Calculations on the protonolysis reaction Mo(CH2CHCH2)4(g) + HI(g) → Mo(CH2CHCH2)3I(g) + CH3CHCH2(g) with ωB97X-D3(BJ) yield a length of the new molybdenum–iodine bond in the first reaction product of 2.72 angstrom, a Mayer bond order of the first product's new molybdenum–iodine bond of 1.07, a net atomic charge of Mo in the first product by Hirshfeld partitioning of 0.51 e, an interatomic distance R(H-C) of the newly created bond in the second product of 1.10 angstrom and a Mayer bond index for the H-C bond formed in the second product of 0.96.